Calculated properties

Crystal	Symmetry	Case	Functional	WF [eV]
La-Pd-Bi compound La2Pd2Bi	P4/mbm	(110) slab, terminated by half a layer of Bi over La	r²SCAN+rVV10	3.78
LaPt4Ge12	Im-3	(100) surface, ending in 3 Ge (out of 4 Ge) over 4 Pt	DFT-r2SCAN	4.53
BiInO2	P63/mmc	(10-10) surface, ending in BiO2 over 2 In	DFT-r2SCAN	3.82
lithium niobium oxide Li4NbO4	I4/m	(121) slab, terminated by 2 O over Li2Nb	DFT-r2SCAN	4.05
nickel iron oxide NiFe5O8	R-3m	(0001) slab, terminated by half a layer of Ni over Fe	DFT-r2SCAN	4.06
Ti5Si2C3(10-11)	R-3m	terminated by Si over Ti, Ti, C, C and Ti	DFT-r2SCAN	4.08
VSbO4	I41md	(100) surface, ending in O over VSbO2	DFT-r2SCAN	5.24
Co-Nb-Sn compound Co2NbSn	Fm-3m	(100) slab, terminated by 2 Co over NbSn	DFT-r2SCAN	4.35
Ca2Pd3Ge	R-3m	(0001) surface, ending in Ca over 3 Pd	DFT-r2SCAN	2.10
IrGe4	P3121	(10-10) surface, ending in Ge over Ge and IrGe2	DFT-r2SCAN	4.51
τ4-Al3FeSi2(001)	Pbcn	terminated by Al over Al and Si	DFT-r2SCAN	4.65
barium iridium gallium phosphide BaIr2GaP	I4mm	(001) slab, terminated by half a layer of Ba over Ga	DFT-r2SCAN	1.54
Mn-Co-Ga compound MnCo3Ga4	P4/mmm	(104) slab, terminated by MnCo3Ga4 over MnCo3Ga4	DFT-r2SCAN	4.58
cobalt rhodium sulfide Co8RhS8	Fm-3m	(110) slab, terminated by half a layer of Co4S4 over Co4RhS4	DFT-r2SCAN	4.17
Zr-Ir compound Zr2Ir	I4/mcm	(110) slab, terminated by Zr over 2 Ir	DFT-r2SCAN	3.41
La-Sn compound La3Sn7	Cmmm	(151) slab, terminated by LaSn over 2 Sn, LaSn and 2 Sn	DFT-r2SCAN	3.49